Q: What does r2SCAN+rVV10 give for Cs3BC7 [R-3m]?
A: The magnetization M is 0.00 μB/atom.

Q: What does r2SCAN meta-GGA give for CO2 [I-42d]?
A: The magnetization M is 0.00 μB/atom.

Task: estimate the r2SCAN meta-GGA result for Pt6Si5 [P21/m].
Answer: magnetization M 0.00 μB/atom

Task: estimate the r2SCAN+rVV10 result for Cu1 O2 Rb3 [P41212].
Answer: magnetization M 0.00 μB/atom

Q: What does r2SCAN+rVV10 give for Cd1 Pb1 S2 [Fd-3m]?
A: The magnetization M is 0.00 μB/atom.

Q: What does r2SCAN meta-GGA give for Be2 Cu1 Ga1 Se4 [I-4]?
A: The magnetization M is 0.00 μB/atom.

Q: What does r2SCAN meta-GGA give for Bi1 O3 V1 [R3c]?
A: The magnetization M is 0.40 μB/atom.

Task: estimate the r2SCAN meta-GGA result for Al5 Er6 Ni1 O18 [P-1] (remark: 4f moments left out; the magnetic order is undecided).
Answer: magnetization M 0.03 μB/atom

Task: estimate the HSE06+D3 result for TlGa2(OH)6F3 [P-3c1].
Answer: magnetization M 0.00 μB/atom

Q: What does r2SCAN meta-GGA give for Os3 Tc1 [P63/mmc]?
A: The magnetization M is 0.00 μB/atom.

Q: What does r2SCAN meta-GGA give for chalcopyrite zinc germanium dinitride?
A: The magnetization M is 0.00 μB/atom.

Task: estimate the HSE06 hybrid DFT result for Cu2 S2 Se1 Si1 [Cc].
Answer: magnetization M 0.00 μB/atom